* VWCN in R3m, (11-20) surface, 6.0 Å film: DFT-PBEsol surface energy 2.37 J/m²
* α-LiAlO2 (11-20) in R-3m, rhombohedral, slab thickness = 12.7 Å: DFT-PBE surface energy 1.96 J/m²
* MnP-type PtGe in Pnma, (010) surface, 3.7 Å film: DFT-PBEsol surface energy 0.93 J/m²
* α-CuInSe2 (1 1 0), slab thickness = 4.1 Å: DFT (LDA) (remark: doubtful: it includes the strain energy of another functional's geometry) surface energy 0.54 J/m²
* AlBN2 (0 1 0) in Pmc21, orthorhombic, slab thickness = 20.1 Å: DFT-PBE (remark: doubtful: it includes the strain energy of another functional's geometry) surface energy 2.79 J/m²
* L12 HfRh3 (1 1 1), slab thickness = 6.8 Å: SevenNet-0 (machine-learned potential) surface energy 1.89 J/m²
* AgCuNiSn in Pmn21, (100) surface, 6.7 Å film: MACE-MPA-0 (machine-learned potential) surface energy 0.84 J/m²
* MnAu2Al intermetallic in Fm-3m, cubic, (1 1 0) face, slab thickness = 6.8 Å: DFT-PBE surface energy 0.96 J/m²
* B1 NaBr (1 1 0), slab thickness = 6.3 Å: AM05 surface energy 0.29 J/m² [observed: NaBr (Fm-3m): surface energy 0.178 J/m² ((001) face, extrapolated to 0 K, cleavage or contact angle)]
* ThGeTe (1 0 0) in I4/mmm, tetragonal, slab thickness = 8.3 Å: DFT-PBEsol (remark: doubtful: the cells may differ in a second way, such as a distortion that only some of them made, so their differences needn't come from the stated change) surface energy 1.12 J/m²
* titanium tin oxide TiSnO4 in Cmmm, orthorhombic, (1 0 0) face, slab thickness = 10.0 Å: DFT-PBEsol (remark: doubtful: it includes the strain energy of another functional's geometry) surface energy 1.27 J/m²
* Ta2O5 in Cmmm, (110) surface, 11.1 Å film: DFT-PBEsol surface energy 0.70 J/m²
* FePd intermetallic in R-3m, rhombohedral, (11-20) face, slab thickness = 5.4 Å: DFT-PBE surface energy 1.62 J/m²
* ordered Ge0.5Si0.5O2 (0 0 1) in P-421m, tetragonal, slab thickness = 5.6 Å: DFT-PBEsol surface energy 1.30 J/m²
* Pd in Fm-3m, (110) surface, 16.4 Å film: MEAM (force field) surface energy 1.73 J/m² [observed: Pd (fcc, Fm-3m): mean surface energy 2.1 J/m²]
* tetragonal AgGaS2 (1 1 0), slab thickness = 4.1 Å: SCAN (remark: doubtful: it includes the strain energy of another functional's geometry) surface energy 0.40 J/m²